Crystal & Space group & Case & Functional & Result \\
\hline
YPtF$_7$ & P2$_1$ & - & r²SCAN0 & magnetization M 0.00 Bohr magnetons per atom \\
KWSbO$_6$ & Ima2 & - & Boltzmann equation in r²SCAN & proportion of κ$_L$ due to wave-like phonon tunnelling at 300 K (Boltzmann equation, r2SCAN) 18.95 %; ratio of κ$_L$ in the most conductive direction to that in the least conductive at 300 K (Boltzmann transport, r²SCAN) 1.48; lattice contribution to the thermal conductivity along the least conducting axis at 300 K, calculated by solving the BTE with the r²SCAN functional 1.81 W/m-K; average relative linewidth ⟨Γ/ω⟩ at 300 K from the r2SCAN phonon Boltzmann equation 3.28 %; average lattice thermal conductivity at 300 K (r2SCAN) 2.28 W/m-K \\
CaY$_2$Ge$_4$O$_{12}$ & Cmme & - & r²SCAN+rVV10 & enthalpy of formation -2.65 eV atom⁻¹ \\
ordered Cs$_{0.5}$K$_{0.5}$ClO$_4$ & R$\bar{3}$m & - & r2SCAN & enthalpy of formation -0.74 eV atom⁻¹ \\
HgGa$_2$Se$_3$ & P2$_1$/m & - & r2SCAN & bulk elastic modulus 10 GPa \\
Zr$_3$Ta$_2$C$_5$ & R$\bar{3}$m & - & isotropic Eliashberg theory in r²SCAN & superconducting critical temperature T$_c$ from the isotropic Eliashberg equations 3.6 K \\
BaMg$_2$Sb$_2$O$_8$ & R$\bar{3}$ & - & r2SCAN & volume per atom 14.3 A^3/atom \\
FeCoSi & P-3m1 & double counting: fixed, bands: r2scan, kelvin: 600 & r²SCAN+DMFT at 600 K with a fixed double counting & resistivity change with the assumed scattering rate scaled by 0.1 10 %; paramagnetic PF (DMFT, 600 K) 4.9 μW/(cm K²); electronic thermal conductivity κ$_e$ in the paramagnetic state at 600 K from DMFT 8.5 W/m-K \\